Simulation summary

## BaPt(CN)4 [P4/mcc], (101) surface
r2SCAN+rVV10 results
γ_surf: 0.2 J m⁻²

## CsAl5S8 [I-4m2]
r2SCAN results
incompressibility: 47 GPa

## trigonal NaCoMnGeO₆ [#149]
r2SCAN results
volumetric mass density: 4.32 g/cm3
ΔE vs. competing phases: 12 meV/atom
E_coh: 4.79 eV/atom

## rhombohedral perovskite KNbO₃
r2SCAN results
r2SCAN electronic dielectric constant: 4.87
experimental value: KNbO3 (Amm2): electronic permittivity 4.5 (single crystal, at 1060 nm, square of refractive index at 1.06 um)

## rhombohedral SrCa₃Al₂Ge₂O₁₂ [#160]
r2SCAN+rVV10 results
formation energy from the elements: -2.7 eV/atom

## tetragonal potassium vanadium chloride KVCl₆ [#82]
r2SCAN+rVV10 results
net magnetic moment μ: 0.0 μ_B/atom

## tetragonal MgAl₂SiN₄ [#121]
HSE06 results
calculated E_g: 4.5 eV

## hexagonal BaAg₄Zn intermetallic [#187], (202̄1)-oriented surface
r2SCAN results
γ_surf: 0.8 J m⁻²

## BaAc2O4 [I-42d]
r2SCAN results
volumetric mass density: 8.84 g/cm3
E_coh: 6.20 eV/atom

## rhombohedral samarium titanium oxide Sm₄Ti₃O₁₂ [#148], temperature: 300
HSE06 results
lattice thermal conductivity along the most conductive direction at 300 K from the Boltzmann transport equation with HSE06: 1.74 W/(m·K)
average isotopically pure lattice thermal conductivity at 300 K (BTE, HSE06): 1.66 W/(m·K)
4ph share of the total scattering rate of heat-carrying phonons at 300 K (HSE06 phonon BTE): 26.2 %
mean free path above which phonons carry half of the heat at 300 K (Boltzmann transport, HSE06): 1.0 nm
κ_lat (a axis, 300 K, HSE06 BTE): 1.74 W/(m·K)
bb component of the lattice thermal conductivity tensor at 300 K (BTE with HSE06 force constants): 1.74 W/(m·K)

## Cu2SeS [P-4m2], spin-orbit: if heavy
r2SCAN results
minimum over directions of the phonon-limited resistivity ρ at 300 K (r2SCAN, with SOC correction if any): 20.25 μΩ cm
resistivity anisotropy ρ_max/ρ_min (r2SCAN, with any spin-orbit correction): 1.37
phonon contribution to the electrical resistivity at 77 K (Ziman formula): 4.01 μΩ cm
phonon-limited TCR at 300 K (r2SCAN, including any SOC correction): 0.360 % per K
Drude relaxation time at 300 K (r2SCAN, with any spin-orbit correction): 8.0 fs
plasma frequency (r2SCAN, with any SOC correction): 5.23 eV

## tetragonal In₄GaPb₅ intermetallic [#123]
PBEsol results
formation energy from the elements: 0.0 eV/atom

## rhombohedral TiNbCN [#160]
r2SCAN results
volumetric mass density: 6.64 g/cm3
E_coh: 7.10 eV/atom
Fermi-level density of states: 0.335 per eV per atom

## monoclinic SbTe₄ [#12]
rev-vdW-DF2 results
net magnetic moment μ: 0.0 μ_B/atom

## rhombohedral barium cadmium sulfide BaCdS₂(101̄4) surface [#166]
r2SCAN+rVV10 results
ionization potential (IP): 4.6 eV

## triclinic Ba₂Ti₂NF₉ [#2]
r2SCANh, of the electrons alone, at long wavelengths results
n_max − n_min: 0.250
refractive index: 1.665

## orthorhombic Mo₃CH₂ [#71]
r2SCAN results
volumetric mass density: 8.98 g/cm3
ΔE vs. competing phases: 64 meV/atom
E_coh: 4.94 eV/atom
Fermi-level density of states: 0.44 per eV per atom

## orthorhombic scandium telluride ScTe₃ [#63]
PBEsol results
modulus of rigidity (G): 20 GPa
Young modulus: 52 GPa

## trigonal Ti₃Ta₃C₄N₂(011̄4) surface [#164]
r2SCAN results
work function φ: 3.4 eV

## cubic Y₄RhAl₁₂ intermetallic [#229]
r2SCAN results
net magnetic moment μ: 0.0 μ_B/atom

## cubic Ba₂ScSbO₆(210) surface [#225]
r2SCAN results
γ_surf: 1.4 J m⁻²

## Be6Al4Si8C11N4 [P3m1]
r2SCAN+rVV10 results
mean atomic volume: 9 A^3/atom

## NaAsP2S6 [P1], (001) surface
r2SCAN results
γ_surf: 0.0 J m⁻²

## orthorhombic Cu₂ZnBSe₃Br(120) surface [#31]
r2SCAN results
γ_surf: 0.2 J m⁻²

## MgW6O12 [R-3], temperature: 300, grain: 50
r2SCAN results
lattice thermal conductivity along the c axis at 300 K (BTE, r2SCAN): 12.56 W/(m·K)
bulk-normalised phonon thermal conductivity κ_ph/κ_ph,bulk at grain size d = 50 nm and T = 300 K (r2SCAN): 31 %

## orthorhombic zirconium tin oxide ZrSn₂O₆ [#60]
r2SCAN results
mean atomic volume: 12 A^3/atom

## monoclinic (NO)F·3HF(111) surface [#9]
r2SCAN+rVV10 results
remark: may be polar
γ_surf: 0.3 J m⁻²

## patronite VS₄
r2SCAN+rVV10 results
remark: without scattering by spins
lattice thermal conductivity along the a axis at 300 K from the Boltzmann transport equation with r2SCAN: 13.65 W/(m·K)
b-axis lattice thermal conductivity at 300 K from the Boltzmann transport equation with r2SCAN: 1.04 W/(m·K)
lattice thermal conductivity along the c axis at 300 K (BTE, r2SCAN): 1.80 W/(m·K)
Tr(κ_L)/3 of the isotopically pure material at 300 K (BTE, r2SCAN functional): 6.93 W/(m·K)
maximum directional lattice thermal conductivity at 300 K from the Boltzmann transport equation with r2SCAN: 18.47 W/(m·K)

## rhombohedral TiTa₇ intermetallic [#166]
r2SCAN results
mean atomic volume: 18 A^3/atom

## monoclinic Hg₂Ge₂AsP₃(001) surface [#5]
r2SCAN results
γ_surf: 0.6 J m⁻²

## tetragonal Ba₃SiO₅ [#140]
r2SCAN results
net magnetic moment μ: 0.0 μ_B/atom

## La2CuSbSe5 [Pnma]
HSE06 results
calculated direct gap E_g^dir: 1.15 eV